Simulation summary

Q: What does DFT-HSE06 give for Hg substituting for Hf (Hg_Hf) in monoclinic hafnium oxide in P2₁/c (total magnetic moment 0 μB for q = 0 and 1 μB for q = -1)?
A: The (0/1−) thermodynamic transition level above the valence band edge is 1.38 eV and the (0/1−) thermodynamic transition level below the conduction band edge is 4.34 eV.